Calculated properties

Mg5S3TeSe in Imm2; HSE06; orientationally averaged effective hole mass (harmonic average): 0.390 m0; ΔE_mix vs. Immm Mg5S3Se2 and Immm Mg5S3Te2: 12.23 meV atom⁻¹
NaBa2O6At in Fm-3m; r2SCAN; formation energy per atom: -1.95 eV per atom
K4OBr2 in I4/mmm, neutral H interstitial, 35-atom cell; r2SCAN; max. displacement of host atoms: 0.454 angstrom
YPd2Sn in Fm-3m, (110) surface, 7.1 Å film; r2SCAN; work function Φ: 3.61 eV
ordered GaSb0.5As0.5 in Cmmm; PBEsol; formation energy per atom: -0.13 eV per atom
Cu-In-Sn compound Cu8In3Sn in P3m1, point defect In_Cu× (site 1 of 4), 36 atoms/cell; r2SCAN+D3(BJ)-ATM; density of states N(E) averaged over approximately EF ± 0.4 eV: 0.248 states/eV per atom
MnPtSe2S2 in P2/m; SCAN+rVV10 (remark: not the ground state); net spin moment: 0.50 μB/atom
MoO2, (111) film, about 8 Å thick, with S for the outermost O; PBEsol+DMFT; long-time d-shell moment in the paramagnet (maximum over sites): 1.841 μB; largest instantaneous d-electron local moment: 2.166 μB
magnesium cadmium zinc sulfide MgCd2Zn4S7 in Cm, point defect Zn_Cd× (site 2 of 2), relative to the pure elements, supercell of 28 atoms; HSE06 (remark: doubtful: it includes the strain energy of another functional's geometry); formation energy E_f: -0.40 eV
ScCr3W2 in Cm; r2SCAN; average nearest-neighbor distance around Cr (CN = 12): 2.750 angstrom; average nearest-neighbor distance around W (CN = 12): 2.765 angstrom
sodium manganese oxide NaMn3O6 in C2/m, (010) surface plane, 8.4 Å slab; r2SCAN+rVV10 (remark: doubtful: it includes the strain energy of another functional's geometry); surface formation energy: 1.11 J m-2
barium lanthanum ruthenium oxide Ba2LaRuO6 in P-1, point defect N_O (site 3 of 3), on 1 of 24 sublattice sites; r2SCAN+D3(BJ)-ATM (remark: not the ground state); M_tot per cell: 9 μB; largest single-site spin moment (m_max): 1.801 μB